reaction Zr(CH3CH(CH2)CH3)F3* → Zr(CH3C(CH2)CH3)F3* + H* on Al-terminated D023-ZrAl3(110) | harmonic transition-state theory on rev-vdW-DF2 (remark: this method missed its lab check on barriers; the barrier may be too low, as DFT didn't follow the whole path) | log10 of the forward rate constant in s⁻¹ (200 °C): 10.3 | log10 of the forward rate constant in s⁻¹ (300 °C): 10.9 | log10 of the forward rate constant in s⁻¹ (400 °C): 11.3 | log10 of the backward rate constant in s⁻¹ (300 °C, per site at unit coverages): 10.2